{"formula": "Mg₆Ir₂Rh", "case": "(0001)-cut slab, roughly 8 angstroms thick, using the ordered phase's crystallographic axes, outermost magnesium atoms replaced by silver", "xc": "optB88-vdW", "density of states within about 0.2 eV of the Fermi level [states/eV per atom]": 0.557}
{"formula": "MgZrRhZn", "sg": "F-43m", "case": "Cd substituting for Mg, 1 in 8", "xc": "r²SCAN", "substitution energy [eV]": 0.46}